Calculated properties

| formula | symmetry | system | theory | remark | result |
|---|---|---|---|---|---|
| gas-phase dissociation AlMe3(NH3) → AlMe3 + NH3 | - | - | CCSD(T)//ωB97X-D3(BJ) | not checked against measurements | bond dissociation energy at 0 K 0.99 eV |
| hydroxylated α-Al2O3(0001) slab carrying 15.3 bridging OH groups per square nanometer of surface | - | F atom (bonded to W) of intact adsorbed WF6, 0.73 nm⁻² coverage | HSE06 ΔSCF on r²SCAN+rVV10 geometries | not checked against measurements; a bond of the surface opens; less sure, as electrons probably drifted into a level that the hole pulls down | core-level F 1s binding-energy shift (relative to F bonded to W in gaseous WF6) -3.36 eV |
| homogeneous gas reaction in which Nb(CH3)3Cl2 and Si2H6 swap ligands to yield NbH(CH3)3Cl and SiH3SiH2Cl | - | - | PW6B95-D3(BJ)//ωB97X-D3(BJ) | not checked against measurements | activation enthalpy at 298 K (from separated reactants, singlet path) 89.0 kJ/mol |
| Cu | No. 225 | S bound to a monovacancy, S in 12-fold Cu coordination | r²SCAN+rVV10 on rescaled r²SCAN geometries | not checked against measurements | binding energy of interstitial S to the vacancy (positive if they attract, without zero-point energy) 3.43 eV; binding energy of interstitial S to the vacancy (positive if they attract, with zero-point energy from r2SCAN) 3.47 eV |
| the gas-phase ion-pair formation e⁻ + MoF5(NHtBu) → MoF4(NHtBu)⁺ + F⁻ + e⁻ | - | - | B2GP-PLYP-D3(BJ)//ωB97X-D3(BJ) | not checked against measurements | thermochemical threshold energy at 0 K 8.53 eV |
| Ta in place of one Si atom 2.7 Å below the Si-terminated IrSi(011) surface | - | axes b < a < c | rev-vdW-DF2 | a whole plane shifted sideways, so it may depend on the slab's size | height of Ta above the clean surface's top atoms -2.37 Å; displacement of Ta from the lattice site 0.30 Å; distance from Ta to the nearest Ir 2.47 Å; distance from Ta to the nearest Si 2.93 Å; Bader charge of Ta 1.58 e; largest displacement of a host atom 0.52 Å |
| gas-phase dissociative ionization e⁻ + InMe2(NCO) → InMe(NCO)⁺ + CH3 + 2 e⁻ | - | - | ωB97M-V//ωB97X-D3(BJ) | not checked against measurements | thermochemical threshold energy at 0 K 9.65 eV |
| non-crystalline InGaZnO4 | - | Zn atom (bonded to 5 O; to 6 O without the defect; 2.90 Å from the defect) at interstitial H (charge -1; as H on metal; nearest metals Zn at 1.7 Å, In at 2.1 Å, Zn at 2.9 Å, Ga at 3.0 Å and In at 3.2 Å) | LAK on r²SCAN geometries | such values missed their lab check; a learned potential made the glass; usually not the lowest form at this charge; includes a lasting rearrangement of the glass | quadrupole coupling C_Q of ⁶⁷Zn 19.5 MHz |
| Ca-doped zincblende GaN (6.25% cation substitution) with charge-compensating vacancies on 2.08% of the N sites | - | fully relaxed Ga45Ca3N47 supercell, one special quasi-random structure | r²SCAN+rVV10 | - | effective coordination number of Ga 3.9; mean bond length of Ga 1.945 Å; effective coordination number of Ca 3.3; mean bond length of Ca 2.209 Å; effective coordination number of N 3.9; mean bond length of N 1.950 Å |
| Pca2_1 Hf0.5Zr0.5O2 (010) slab in vacuum (6 cation layers) | - | polarization along c, alternating Hf and Zr planes, 1 O replaced by NH per 27 Å² cell on each surface | one-shot HSE06 on r²SCAN+rVV10 orbitals and geometries | not checked against measurements | surface energy (mean of both faces, relative to the crystal and free NH3 and H2O at 0 K) 2.5 J/m²; energy relative to the bulk monoclinic (P21/c) phase and free NH3 and H2O at 0 K 755.8 meV per cation; energy of the crystal that it was cut from relative to the bulk monoclinic (P21/c) phase 66.1 meV per cation; energy change from the bare film (per O replaced by NH, taking up NH3 and giving off H2O, negative if favorable) 1.099 eV |
| Si(100)-(2×1), with one Cl on each dimer atom | - | surface Cl atom (bonded to Zr of the adsorbate; 0.2 Å above the adsorbate-free surface's top heavy atom) beside reacted Zr(NMe2)4 (split into C6H18ClN3Zr (with Cl from the slab, with no bond to the surface) and C2H6N (on Si)), coverage 0.85 per nm² | PBEsol ΔSCF on r²SCAN+rVV10 geometries | its lab check passed, but had no case like this; other products may be lower | core-level Cl 2p3/2 binding energy (from the vacuum level of the adsorbate-free surface, calibrated to one measured line) 203.36 eV |
| bcc-Mo bicrystal, asymmetric Σ23 (5 -14 3)/(-5 -13 6), 40.5°, with C interstitial at the boundary | - | 82 sites prescreened with a machine-learned potential, this one at rank 1 from the most stable, 0.66 solute atoms per square nanometre | RPBE | not checked against measurements | segregation energy from its most stable site in bulk Mo (negative if bound) -2.38 eV |
| disordered RuO2 adlayer on Ru(0001) with surface OH coverage of 3.8 per nm² (model of native RuOx on Ru) | - | HfCl4 adsorbed on a full inhibitor layer of aniline (bound by aniline + OH* → C6H6N* + H2O; 3.8 per nm²), surface cell area 1.57 nm² | r²SCAN+rVV10 | not checked against measurements; one patch of a glass that a learned potential made | molecular adsorption energy (negative if bound) -0.53 eV |
| Si2W | No. 139 | C11b phase, under uniaxial tensile stress along [110] | DFT-r2SCAN | past the first instability in r2SCAN | transverse strain (along [001], at 27.5% tensile strain) -1.4 % |
| gas-phase dissociation ZrCl(OMe)2⁻ → ZrCl(OMe)⁻ + OCH3 | - | - | ωB97M-V//ωB97X-D3(BJ) | not checked against measurements | dissociation energy at 0 K 4.65 eV |
| amorphous indium zinc oxide with an atomic In:Zn ratio of 1:2 | - | Zn atom (bonded to 4 O; 3.78 Å from the defect) at an O vacancy (charge 0; the missing O was bonded to 2 In and 2 Zn; nearest metals Zn at 1.7 Å, In at 1.8 Å, In at 2.1 Å, Zn at 2.9 Å and Zn at 3.5 Å) | DFT-r2SCAN | such values missed their lab check; a learned potential made the glass; it may ionize in a larger cell | quadrupole coupling C_Q of ⁶⁷Zn 19.1 MHz; field-gradient asymmetry η 0.54 |
| elementary step *SiH3N(C(CH3)(NCH(CH3)2))(CH(CH3)2) → *iPr-amd + *SiH3 on NiSi(111) (Ni/Si-terminated) | - | iPr-amd: N,N'-diisopropylacetamidinate | harmonic transition-state theory on RPBE//rev-vdW-DF2 | the reactant is unbound in this method, so this means little | log10 of the forward rate constant in s⁻¹ (200 °C) 4.4; log10 of the forward rate constant in s⁻¹ (300 °C) 5.8; log10 of the forward rate constant in s⁻¹ (400 °C) 6.8 |
| neutral Zr atom interacting with a neutral Cs atom in vacuum | - | interaction energy as a fraction of the bare internuclear repulsion, lowest state identified | scalar-relativistic r²SCAN | not checked against measurements | screening function (0.35 Å apart) 0.0933; screening function (0.4 Å apart) 0.0732; screening function (0.45 Å apart) 0.0592; screening function (0.5 Å apart) 0.0490; screening function (0.6 Å apart) 0.0339; screening function (0.7 Å apart) 0.0232 |
| wurtzite Al0.67Sc0.33N co-doped with Be on 2.08% of cation sites and O on 2.08% of anion sites | - | zero stress, one Al31Sc16BeN47O special quasirandom structure (SQS), single-domain | DFT-HSE06 | not checked against measurements | elastic constant C11 306 GPa; elastic constant C12 144 GPa; elastic constant C13 130 GPa; elastic constant C33 204 GPa; elastic constant C44 103 GPa |
| gas-phase ion-pair formation e⁻ + GaCl(NEt2) → GaCl⁻ + NEt2⁺ (rearranged) + e⁻ | - | - | PBE0-D3(BJ)//ωB97X-D3(BJ) | not checked against measurements | thermochemical threshold energy at 0 K 5.70 eV |
| reaction 4 IrAl(s) + [Al(N(CH3)2)3]2(g) → 6 AlN(s) + 4 Ir(s) + 3 C(s) + 9 CH4(g) | - | - | rev-vdW-DF2 | this method missed its lab check, putting depositions too far uphill | electronic reaction energy -11.27 eV; reaction free energy with each gas at 1 bar (200 °C) -16.69 eV; reaction free energy with each gas at 1 bar (300 °C) -17.65 eV; reaction free energy with each gas at 1 bar (400 °C) -18.59 eV |
| AlB2-type B2Mg | - | (10-11)-oriented single crystal, current in the (10-11) plane at 90° to [-12-10], completely diffuse boundary scattering at the surfaces | r²SCAN + a Boltzmann size-effect model | not checked against measurements; its bulk resistivity comes from a calculation that missed its lab check | thin-film resistivity at 295 K (5 nm thick) 14.0 μΩ cm; thin-film resistivity at 295 K (10 nm thick) 10.4 μΩ cm; thin-film resistivity at 295 K (20 nm thick) 8.28 μΩ cm |
| β-Si3N4(0001) with 6.0 F and 6.0 NH per nm² | - | ligand transfer F* + Sn(acac)2 → acac* + SnF(acac), which hands acac to a top Si atom (originally bonded to 3 N and 1 F), 1.50 nm² cell | transition-state theory on rev-vdW-DF2//r²SCAN+rVV10 | r2SCAN+rVV10 missed its lab check on barriers; a lower path may exist | log10 of the rate constant of crossing the barrier in s⁻¹ (from the adsorbed state, 150 °C) -10.9; log10 of the rate constant of crossing the barrier in s⁻¹ (from the adsorbed state, 250 °C) -6.3; log10 of the rate constant of crossing the barrier in s⁻¹ (from the adsorbed state, 350 °C) -3.2 |
| amorphous InGaZnO_x (In/Ga/Zn molar ratio 1/1/4) | - | Ga atom (bonded to 4 O at 1.83 to 1.88 Å), no defects, quench #1 | LAK on r²SCAN geometries | such values missed their lab check; a learned potential made the glass | quadrupole coupling C_Q of ⁷¹Ga 13.2 MHz |